First-principles data

When PdIn (space group P63/mmc, No. 194) (on the lattice of InCu) is calculated with rev-vdW-DF2, the mean density of states in a window of roughly ±0.2 eV centred on E_F is 0.356 states/eV per atom and the average Fermi velocity is 8.927 10⁵ m/s.
We ran optB86b-vdW on Cu2WV (space group Cmmm, No. 65) (on the lattice of VWIr2) and found that its mean density of states in a window of roughly ±0.2 eV centred on E_F is 1.123 states/eV per atom and its average Fermi velocity is 2.720 10⁵ m/s.
When Cu2Na (space group Fd-3m, No. 227) is calculated with WC, the mean density of states in a window of roughly ±0.2 eV centred on E_F is 0.273 states/eV per atom.
We ran optB88-vdW on Hf3C2N (space group I4/mmm, No. 139) and found that its mean density of states in a window of roughly ±0.2 eV centred on E_F is 0.199 states/eV per atom.
When ordered Zr0.5Ti0.5NiGe2 (space group P4mm, No. 99) (at 5 GPa) is calculated with r²SCAN, the mean density of states in a window of roughly ±0.2 eV centred on E_F is 0.646 states/eV per atom.
We ran BEEF-vdW on 1T-SiTe2 (+2% uniaxial strain along [11-20]) and found that its mean density of states in a window of roughly ±0.2 eV centred on E_F is 0.453 states/eV per atom, its average Fermi velocity is 5.032 10⁵ m/s, its energy difference ΔE with respect to the unstrained lattice is 1.189 meV/atom and its uniaxial stress (tension positive) is 0.615 GPa.
When Nb3As (space group Pm-3n, No. 223) is calculated with HSE06 (remark: doubtful), the mean density of states in a window of roughly ±0.2 eV centred on E_F is 0.305 states/eV per atom.
When CoLaGe3 (space group I4mm, No. 107) is calculated with LAK, the mean density of states in a window of roughly ±0.2 eV centred on E_F is 0.361 states/eV per atom.
When W3VN4 (space group Amm2, No. 38) (on the lattice of TaW3N4) is calculated with r²SCAN, the mean density of states in a window of roughly ±0.2 eV centred on E_F is 0.542 states/eV per atom.
We ran HSE03 on Si4GeC3 (space group P-43m, No. 215) (+0.8% biaxial strain in the (001) plane) and found that its mean density of states in a window of roughly ±0.2 eV centred on E_F is 0.080 states/eV per atom, its energy difference ΔE with respect to the unstrained lattice is 1.659 meV/atom and its average in-plane stress (tensile positive) is 2.586 GPa.
We ran optB88-vdW on BaPdAs2 (space group Cmcm) (on the lattice of BaPdSb2) and found that its mean density of states in a window of roughly ±0.2 eV centred on E_F is 0.428 states/eV per atom.
When GaHf3N2 (space group Immm, No. 71) is calculated with r²SCAN+SOC, the mean density of states in a window of roughly ±0.2 eV centred on E_F is 0.269 states/eV per atom.
When Mo5Ge2Si3 (space group P4/mmm) is calculated with r²SCAN+rVV10, the mean density of states in a window of roughly ±0.2 eV centred on E_F is 0.933 states/eV per atom.
We ran PBEsol on LuZnGa2 (space group P4/mmm) and found that its mean density of states in a window of roughly ±0.2 eV centred on E_F is 0.264 states/eV per atom, its average Fermi velocity is 9.250 10⁵ m/s, its arithmetic mean of the Voigt and Reuss shear moduli is 60.22 GPa, its polycrystalline Young's modulus (Hill) is 146.1 GPa, its elastic modulus C11 is 151.6 GPa and its elastic modulus C12 is 47.49 GPa.
When WMo2Ru5 (space group Fmm2) is calculated with r²SCAN, the mean density of states in a window of roughly ±0.2 eV centred on E_F is 0.724 states/eV per atom.
We ran PBEsol on PbAlRe (space group P4/nmm, No. 129) and found that its mean density of states in a window of roughly ±0.2 eV centred on E_F is 0.622 states/eV per atom, its elastic modulus C11 is 121.0 GPa, its elastic modulus C12 is 133.2 GPa, its elastic modulus C13 is 45.55 GPa, its elastic modulus C33 is 90.82 GPa and its elastic modulus C44 is 19.13 GPa.
When InZrHf (space group I4mm, No. 107) is calculated with N12, the mean density of states in a window of roughly ±0.2 eV centred on E_F is 0.979 states/eV per atom and the average Fermi velocity is 3.652 10⁵ m/s.
We ran HSE06 on Al5N2As2Sb (space group R3m, No. 160) and found that its mean density of states in a window of roughly ±0.2 eV centred on E_F is 0.076 states/eV per atom.
We ran SOGGA on Ta7Ni (space group P4/mmm, No. 123) (on the lattice of TiTa7) and found that its mean density of states in a window of roughly ±0.2 eV centred on E_F is 0.747 states/eV per atom.
We ran r²SCAN on φ-In2Ag (at 2 GPa) and found that its mean density of states in a window of roughly ±0.2 eV centred on E_F is 0.370 states/eV per atom.
We ran HSE06 on Al4Cu5W (space group P4/mmm, No. 123) and found that its mean density of states in a window of roughly ±0.2 eV centred on E_F is 0.179 states/eV per atom.
We ran r²SCAN+SOC on SnAuMg (space group F-43m, No. 216) (on the lattice of MgCuSn) and found that its mean density of states in a window of roughly ±0.2 eV centred on E_F is 0.297 states/eV per atom and its average Fermi velocity is 10.44 10⁵ m/s.
We ran vdW-DF-cx on NiSe2 (space group P-3m1, No. 164) (+2.4% biaxial strain in the (0001) plane) and found that its mean density of states in a window of roughly ±0.2 eV centred on E_F is 0.506 states/eV per atom, its average Fermi velocity is 4.913 10⁵ m/s, its energy difference ΔE with respect to the unstrained lattice is 10.80 meV/atom and its average in-plane stress (tensile positive) is 3.829 GPa.
When InCoMn2 (space group F-43m, No. 216) (-1.5% biaxial strain in the (111) plane) is calculated with r²SCAN (remark: not the ground state), the mean density of states in a window of roughly ±0.2 eV centred on E_F is 0.675 states/eV per atom, the average Fermi velocity is 3.426 10⁵ m/s, the spin polarisation in the vicinity of the Fermi level is -40.78 %, the highest spin moment of any atom is 3.768 μ_B, the energy difference ΔE with respect to the unstrained lattice is 3.935 meV/atom and the average in-plane stress (tensile positive) is -3.215 GPa.
We ran r²SCAN+rVV10 on In3SbSe2 (space group Immm, No. 71) (at 0.5 GPa) and found that its mean density of states in a window of roughly ±0.2 eV centred on E_F is 0.272 states/eV per atom.
We ran M06-SX on SnNiPdTi (space group F-43m, No. 216) and found that its mean density of states in a window of roughly ±0.2 eV centred on E_F is 0.304 states/eV per atom and its average Fermi velocity is 6.619 10⁵ m/s.
When Au2PSe4 (space group I-42m, No. 121) is calculated with M06-SX, the mean density of states in a window of roughly ±0.2 eV centred on E_F is 0.582 states/eV per atom.
When MoRu2Ag (space group P4/mmm) is calculated with HSE06, the mean density of states in a window of roughly ±0.2 eV centred on E_F is 0.966 states/eV per atom and the average Fermi velocity is 4.686 10⁵ m/s.
When YScAuAg (space group F-43m) is calculated with LDA (VWN), the mean density of states in a window of roughly ±0.2 eV centred on E_F is 0.777 states/eV per atom and the average Fermi velocity is 3.957 10⁵ m/s.
We ran r²SCAN on Zr3Si (space group I4/mmm) and found that its mean density of states in a window of roughly ±0.2 eV centred on E_F is 0.868 states/eV per atom, its average Fermi velocity is 3.416 10⁵ m/s, its intraband plasma frequency ω_p (isotropic average) is 4.194 eV, its ħω_p,ab is 4.505 eV, its unscreened plasma frequency along c is 3.491 eV and its directionally averaged resistivity–mean free path product is 12.82 10⁻¹⁶ Ω m².
When Al2PtMo5 (space group P-4m2, No. 115) (on the lattice of Mo5CuAl2) is calculated with r²SCAN-L, the mean density of states in a window of roughly ±0.2 eV centred on E_F is 0.742 states/eV per atom.
When FeV2 (space group P-3m1, No. 164) (at 5 GPa) is calculated with HSE06, the mean density of states in a window of roughly ±0.2 eV centred on E_F is 0.253 states/eV per atom.